First-principles data

With DFT-PBE, we obtain for MnFeNi6 (Fm-3m) a DOS within ~0.2 eV of E_F of 0.730 states/eV per atom, a spin polarization near the Fermi level of -36.46 % and a maximum local spin moment of 3.106 μB.
With PET-MAD-S 1.6 (machine-learned potential), we obtain for copper aluminum diselenide (CuAlSe2) (Amm2) (remark: doubtful: it includes the strain energy of another functional's geometry) a formation energy per atom of -0.41 eV atom⁻¹.